Formula, Space group, Method, Unscreened free-electron (Drude) plasma energy [eV], Minimum unscreened ħω_p over polarizations [eV], Lowest plasmon excitation energy [eV], −ε1/ε2 at 633 nm, Fraction of incident sunlight absorbed by an opaque specimen [%], Luminous transmittance of a 10 nm thick film [%]
CaPd2Sb2, I4/mmm, r2SCAN meta-GGA, 5.11, 4.57, 12.41, 0.09, 47, 42
Sc2Th, No. 166, r2SCAN meta-GGA, 4.43, 3.60, 13.12, 0.18, 31, 14
Al4Pd2Ir, No. 65, r2SCAN meta-GGA, 5.23, 4.70, 18.68, 0.13, 41, 34
Mg7Ag2Ga, P3m1, r2SCAN meta-GGA, 5.65, 4.91, 10.24, 0.54, 25, 16